r2SCAN+rVV10 predicts that F-43m AlAs(110) on P-4m2 AlInP2(100) [zincblende (110)], fit 2 (remark: not checked against measurements) has a valence offset (film less substrate) of 0.11 eV and a conduction offset (film less substrate) of -0.02 eV. r2SCAN+rVV10 predicts that the CaZn2P2 (0001)/orthorhombic barium titanate (100) interface has a work of separation of 0.83 J/m², a shortest distance across of 2.03 Å and an interface dipole of 0.30 eV.